Computed values

HSE06 on r2SCAN geometries predicts that a Zn atom (with a share of the trapped electrons; neighbours O at 1.98, 2.01 and 2.04 Å; nearest metal In at 2.56 Å; 1.89 Å from the defect) at an O vacancy holding one H (charge -1; as H on metal; the missing O was bonded to 2 In and 2 Zn; nearest metals Zn at 1.9 Å, In at 1.9 Å, Zn at 2.4 Å, In at 2.6 Å and Zn at 3.0 Å) in amorphous In-Zn oxide (In:Zn = 1:2) (remark: such values missed their lab check; a learned potential made the glass; it may ionize in a larger cell; metals trap two of the electrons, and in HSE06 such forms are almost never as stable as charge +1) has a ⁶⁷Zn quadrupole coupling C_Q (eQV_zz/h) of 14.4 MHz and an asymmetry parameter η of the electric field gradient tensor of 0.39.

ωB97M-V/SMD//B3LYP-D4 predicts that the aqueous cleavage of the Si-C bond of SiF3-C≡CH (a cluster model of a low-k film, as made or after a plasma) by acid hydrolysis with H3O⁺ (3 additional explicit H₂O, etchant at 1 mol L⁻¹, alternative pathway (associative) rather than the lowest found) (remark: this method missed its lab check; probably too high, as the hydronium must stay beside the bond) has an overall free-energy barrier ΔG‡ (25 °C, largest climb from the reactants or any earlier minimum) of 127.0 kJ/mol.

a mean-field microkinetic model on rev-vdW-DF2 (worse than guessing on published processes) gives thermal ALD of CuAl2 on Al/Cu-terminated θ-CuAl2(101) from Cu(acac)2, then Al(N(CH3)2)3, then H2 (doses: 10 Pa for 2 s then 100 Pa for 10 s then 100 Pa for 10 s, with 5 s purges, acac: acetylacetonate) (remark: this model missed its lab check; growth from the precursor alone may be false; the precursor already loosens a ligand as it lands; the model has no sink for the precursor's carbon, so any that stays limits growth; saturation is unsure, as dense layers rebuild the surface; no growth of CuAl2, with solid C favoured; that may be false, as this functional puts deposition too far uphill; the co-reactant alone keeps depositing its own metal; not yet steady) a net number of Al atoms deposited per unit area per cycle at 300 °C of 0.00 atoms/nm² and a net number of Cu atoms deposited per unit area per cycle at 300 °C of 0.011 atoms/nm².

r2SCAN+rVV10//rev-vdW-DF2 gives the reaction CoCp(CO)2* → Co(cyclo[CCHCHCHCH])(CO)2* + H* on Co/Si-terminated CoSi(100) precovered with 5.1 CH3 per nm² (in-plane cell area 1.56 nm²) (remark: the same calculation in rev-vdW-DF2 missed its lab check on clean surfaces' barriers; the slab's lower magnetic state isn't used) a forward activation barrier from the adsorbed reactant of 0.18 eV, an ETS relative to the gas-phase reactant of -1.69 eV and a transition-state destabilisation relative to the clean surface, both energies referenced to the gas (positive = less stable) of 0.74 eV.

LAK with a full core hole on r2SCAN geometries predicts that an O atom (neighbours In at 2.07 Å (which has 5 O), In at 2.07 Å (5 O), In at 2.14 Å (5 O)) in amorphous indium-zinc oxide (5:1 In:Zn) (undefected host, quenched structure no. 2, broadening width 1 eV, energies corrected to reproduce the experimental peak in ZnO) (remark: not checked against measurements; a learned potential made the glass) has a peak absorption cross section at the oxygen K edge (1st peak out of 3) of 1.03 Mb, an oxygen K-edge photoabsorption cross section at peak 2 of 3 of 0.79 Mb and an O K-edge XANES peak cross-section (peak 3 of 3) of 0.43 Mb.

LC-ωPBE-D3(BJ)/SMD//B3LYP-D4 predicts that the aqueous cleavage of the Si-C bond of Si(CH3)(OH)2-CH3 (a cluster model of a low-k organosilicate) by water (3 further explicit waters, in pure water, an alternative to the lowest path found, direct path with no adduct) (remark: this method missed its lab check) has an overall free-energy barrier ΔG‡ (25 °C, largest climb from the reactants or any earlier minimum) of 220.4 kJ/mol.

ωB97M-V/SMD//B3LYP-D4 predicts that the fourth TS on the aqueous pathway for F⁻-induced Si–O bond cleavage in the Si(OSiH3)F2–OSiH3 cluster representing SiO2 (4 further explicit waters, etchant at 1 mol/L, associative path; at this point: Si-O breaks) has a Si-O Wiberg bond order (bond to the leaving group) of 0.14, a central Si atomic charge (IAO) of 1.96 e and a net atomic charge of the leaving O from IAO population analysis of -0.88 e.

r2SCAN+rVV10 gives the etch step HF(g) → F (on 1 In) + H (on 1 P) (HF splitting its H-F bond, starting over In and P) on bare InP(110) slab (simulation cell of 1.47 nm²) (remark: charges from the smooth valence density) a net Bader charge on the In atom involved in the reaction at the transition state of 1.09 e, a net Bader charge on the P atom involved in the reaction at the transition state of -0.75 e, a net Bader charge on the F atom involved in the reaction at the transition state of -0.75 e and a net Bader charge on the H atom involved in the reaction at the transition state of 0.30 e.

harmonic transition-state theory on rev-vdW-DF2 gives the surface reaction NH3* + F* ⟶ NH2* + HF* on the Rh(100) slab (remark: this method missed its lab check on barriers) a 300 °C reverse rate constant per site at unit coverages, log10(k/s⁻¹) of 8.5.

r2SCAN+rVV10 gives a surface O atom (bonded to 2 Al, and to Al of the adsorbate; accepting an H bond from O; level with the adsorbate-free surface's top heavy atom) beside the adsorbed product of the step O-AlEt2* + O3 → O-AlEt(CH2CH2-OOOH)* (earlier: AlEt3 monomer binds at O-H and loses Et as C2H6) on α-Al2O3 (0001) (hydroxylated, bridging OH: 15.3 nm⁻²) (adsorption density 0.73 nm⁻²) (remark: the product may have lower forms) a shortest O–Al bond of 1.79 Å, a distance from O to its farthest bonded Al neighbor of 1.89 Å, an oxygen–aluminum bond distance to the adsorbate of 1.81 Å and a hydrogen-bond distance to the H of the donor O–H group of 2.25 Å.

B3LYP-D4/C-PCM predicts that the first transition state in the aqueous cleavage of the Si-Si bond of SiH2F-SiH3 (a cluster model of silicon) by water (helped by NH3) (3 further explicit waters, etchant at 1 mol/L, associative path; at this point: Si-O forms and 2 H transfers) has a Si–Si distance to the leaving group of 2.357 Å, a magnitude of the imaginary wavenumber of 586 cm^-1, a silicon–oxygen separation along the forming bond of 1.959 Å and a bond angle between the attacking and departing groups of 93 °.

DFT (r2SCAN) predicts that the Mo(C) defect in carbon [Fd-3m] (lowest formation energy configuration for each q) has a relaxation volume in charge state 0 of 14.5 Å^3, a biaxial strain coefficient of the formation energy, (001) plane, tensile strain positive, charge state q = 0 of -729 meV/% and a strain derivative of the defect formation energy under uniaxial tension along [110], charge state 0 of -360 meV/%.